Simulation summary

titanium carbide (Ti$_8$C$_5$) (space group No. 166), neutral C vacancy ($\mathrm{V_{C}}$) (site 2 of 3), 26-atom cell, Ti-rich; MACE-MPA-0 (machine-learned potential); E$_{form}$: -0.25 eV
ordered Ga$_{0.6}$Al$_{0.4}$N (space group No. 8), neutral Al on the Ga site ($\mathrm{Al_{Ga}}$) (site 3 of 3), 30-atom cell, from the pure elements; SevenNet-0 (machine-learned potential); E$_{form}$: -1.86 eV
Y3C2I (space group P-3m1), neutral Y vacancy (6-fold site), 24-atom cell, from the pure elements; r2SCAN; E$_{form}$: 7.68 eV
halite (NaCl), neutral Na vacancy ($\mathrm{V_{Na}}$), 32-atom cell, Na-rich; PBEsol+D3(BJ); E$_{form}$: 5.40 eV